Computed values

Q: What does r2SCAN ΔSCF on r2SCAN+rVV10 geometries give for an N atom (in C7H12HfNO; bonded to 2 C and Hf; accepting an H bond from O) of the adsorbed product of the step O-Hf(C5H5)(NMe2)2* + H2O → O-Hf(C5H5)(NMe2)(OH)* + HNMe2 (earlier: HfCp(NMe2)3 binds at O-H and loses NMe2 as HNMe2) on hydroxylated monoclinic ZrO2(001), with 7.5 bridging OH per nm² (coverage 0.93 per nm²) (remark: its lab check passed, but had no case like this; the product may have lower forms)?
A: The core-level N 1s binding energy (from the vacuum level of the adsorbate-free surface, calibrated to one measured line) is 402.33 eV.

Task: estimate the rev-vdW-DF2 result for the band of the Ga-O stretch of OH bonded to Ga (one mode per cell) at the reacting site after the step O-H* + O-ZnEt* → (O)2Zn* + C2H6 (earlier: ZnEt2 binds at O-H and loses Et as C2H6) on amorphous InGaZnO4 with 6.9 OH per nm² (1.2 nm² cell) (remark: not checked against measurements; one small patch, and a learned potential made the glass; the product may have lower forms).
Answer: infrared intensity (per cell, field normal to the surface) 0.6 km/mol

Task: estimate the PBEsol on HSE06 geometries result for a Ca$_{\mathrm{Sn}}$ center in rutile SnO$_2$ (charge +1, spin 3/2, about Cs symmetry, nucleus: Sn with 6 O at 2.00 to 2.11 Å, 2.09 Å from the atom with the most spin) (remark: the ground state is unsure; not a gapped ground state in this method; the isotropic part lacks core polarization).
Answer: isotropic ¹¹⁹Sn hyperfine coupling a 111 MHz and axial ¹¹⁹Sn hyperfine coupling b (A∥ = a + 2b) -0.55 MHz

Task: estimate the HISS result for a Si$_{\mathrm{C}}$ center in 3C-SiC (net spin 1 μB at charge +1 and 0 μB at charge 0) (remark: such values missed their lab check).
Answer: vertical emission energy if radiative (electron capture at charge +1) 1.80 eV, vertical photoionization energy (electron release from charge 0) 2.65 eV, vertical emission energy if radiative (hole capture at charge 0) 0.10 eV and vertical photoionization energy (hole release from charge +1) 0.95 eV

Q: What does TASK give for Hf-site Ga near the a-HfO$_2$/a-In$_3$GaZn$_2$O$_8$ interface (5.8 Å into the amorphous HfO2 from interface 2, at a site bonded to 6 O) (remark: one site in one model; a metastable level in HSE06; the same calculation in HSE06 missed its lab check)?
A: The transition level above valence band of amorphous In3GaZn2O8 (0/-1) is 0.06 eV.

Q: What does r2SCAN ΔSCF on r2SCAN+rVV10 geometries give for a surface Zn atom (bonded to 4 O; 1.4 Å below the adsorbate-free surface's top heavy atom; one of 3 alike) beside intact adsorbed SiMe2(NMe2)2 on (0001) face of wurtzite-structure ZnO after hydroxylation, carrying 5.6 OH bridges per nm² (coverage 0.92 per nm²) (remark: its lab check passed, but had no case like this; the slab has an unscreened polarization field; a bond of the surface opens)?
A: The final-state (screening) part of the Zn 2p3/2 shift (relative to the substrate's own line) is 0.16 eV.

Task: estimate the LAK on r2SCAN geometries result for a Zn atom (bonded to 3 O and 1 H; to 4 O without the defect; 1.81 Å from the defect) at interstitial H (charge -1; as H on metal; nearest metals Zn at 1.7 Å, Zn at 1.8 Å, Zn at 2.8 Å, Zn at 3.0 Å and In at 3.0 Å) in amorphous indium gallium zinc oxide with an atomic ratio of In:Ga:Zn = 1:1:2 (remark: such values missed their lab check; a learned potential made the glass; usually not the lowest form at this charge).
Answer: quadrupole coupling C_Q of ⁶⁷Zn 17.8 MHz

Task: estimate the rev-vdW-DF2 result for gaseous Ni(C7H18P2)2 (C7H18P2 has SMILES CP(C)CCCP(C)C) (from the crystal with space group C2/c, 2 formula units per primitive cell).
Answer: dipole moment 0.17 D and mean Ni-P bond length 2.134 Å

Task: estimate the r2SCAN+rVV10 result for a Ta$_{\mathrm{i}}$ center in antimonselite (Sb$_2$Se$_3$) (remark: the spin is unsure; a lower state may be missing; the guest may have taken a host atom's site; this charge state isn't settled).
Answer: local moment on the Ta atom (charge +2, in its PAW sphere) 0.43 μB

Q: What does DFT-r2SCAN give for a Ga atom (bonded to 4 O; 3.41 Å from the defect) at interstitial H (charge +1; as a hydroxyl; nearest metals Ga at 2.4 Å, In at 2.6 Å, Ga at 2.7 Å, Ga at 2.7 Å and In at 3.2 Å) in amorphous indium gallium zinc oxide with an atomic ratio of In:Ga:Zn = 3:2:1 (remark: not checked against measurements; a learned potential made the glass; without the cell's charged background, about 0.2 eV higher per unit of positive charge; with the core hole its sign may differ)?
A: The initial-state Ga 1s binding-energy shift (relative to its element's mean in the defect-free film) is 0.32 eV and the initial-state Ga 1s binding-energy shift (relative to the same atom without the defect) is 0.06 eV.

Q: What does RPBE//rev-vdW-DF2 give for the reaction Mo(C6H6)2* → Mo(cyclo[CCHCHCHCHCH])(C6H6)* + H* on Mo(321) precovered with 10.8 O per nm² (1.67 nm² cell) (remark: includes a transfer of charge that depends on the cell, and is probably overstated; an adsorbed state may be short-lived; it may split as it lands)?
A: The activation barrier from the adsorbed reactant is 1.22 eV.

Q: What does ωB97M-V/SMD//B3LYP-D4 give for Ge(OH)$_3$-OSiH$_3$ + F⁻(aq) (Ge–O cleavage, SiGe oxide cluster model) (2 further explicit waters, etchant at 1 mol/L, associative path) (remark: this method missed its lab check; the change with temperature is unreliable)?
A: The Gibbs energy barrier at 80 °C (largest rise from the reactants or any minimum reached first) is 58.0 kJ/mol and the log10 of the Eyring rate per bond in s⁻¹ (80 °C, 1 mol/L of etchant) is 4.3.

Q: What does r2SCAN ΔSCF give for an O atom (bonded to 1 Si at 1.59 Å and 1 Ti at 1.88 Å with an angle of 148°; 3.2 Å from the defect's centre; 2.1 Å into the amorphous SiO2 from the electrode's outer plane) at O on N's site (in the electrode's outer plane) in a stack of amorphous SiO2 between TiN(001) electrodes with 1.7 more O per nm² (remark: atoms' shifts narrowly missed their lab check; one small model of the interface; the shift's zero is unsure by a few tenths of an eV)?
A: The core-level O 1s binding-energy shift (relative to the mean line 3 to 5.5 Å from the metal in the amorphous SiO2 without the defect) is -1.79 eV.

Q: What does r2SCAN+rVV10 on rev-vdW-DF2 geometries give for an ordered monolayer of the amine C10H6F17N (R-NH2 → RNH2*, R = 1H,1H,2H,2H-perfluorodecyl) on bare (111)-oriented iridium surface (3.14 molecules per nm², 2 per cell) (remark: not checked against measurements)?
A: The work function of the uncoated surface is 5.65 eV.

Task: estimate the DFT-r2SCAN result for an O atom (bonded to 3 Ga; 3.62 Å from the defect) at interstitial H (charge +1; as a hydroxyl; nearest metals Ga at 2.3 Å, Zn at 2.4 Å, Zn at 2.8 Å, Ga at 3.0 Å and Ga at 3.3 Å) in amorphous Ga-Zn oxide (Ga:Zn = 5:1) (remark: not checked against measurements; a learned potential made the glass; without the cell's charged background, about 0.2 eV higher per unit of positive charge; with the core hole its sign may differ).
Answer: initial-state O 1s binding-energy shift (relative to its element's mean in the defect-free film) 1.04 eV and initial-state O 1s binding-energy shift (relative to the same atom without the defect) 0.09 eV

Q: What does LAK on r2SCAN geometries give for a Zn atom (bonded to 4 O; 2.44 Å from the defect) at interstitial H (charge +1; as a hydroxyl; nearest metals Zn at 2.3 Å, Zn at 2.4 Å, Zn at 2.4 Å, Ga at 2.6 Å and Zn at 3.1 Å) in Ga-Zn-O in the amorphous phase (Ga:Zn at. ratio 1:5) (remark: such values missed their lab check; a learned potential made the glass; includes a lasting rearrangement of the glass)?
A: The quadrupole coupling C_Q of ⁶⁷Zn is -27.1 MHz.